When the Lu_Hf–S_O pair in m-hafnium oxide (charge state -1, at the O site coordinated by 3 Hf at 2.04–2.14 Å) is calculated with r2SCAN meta-GGA (remark: such values missed their lab check), the initial-state O 1s binding-energy shift from the perfect crystal (mean over 2 atoms 2.2 Å from the defect's centre) is -0.45 eV, the initial-state O 1s binding-energy shift from the perfect crystal (one atom 2.3 Å from the defect's centre) is -0.39 eV, the initial-state O 1s binding-energy shift from the perfect crystal (one atom 2.6 Å from the defect's centre) is -0.47 eV, the initial-state O 1s binding-energy shift from the perfect crystal (one atom 3.0 Å from the defect's centre) is -0.36 eV, the initial-state O 1s binding-energy shift from the perfect crystal (one atom 3.3 Å from the defect's centre) is -0.36 eV and the initial-state O 1s binding-energy shift from the perfect crystal (one atom 3.4 Å from the defect's centre) is -0.42 eV.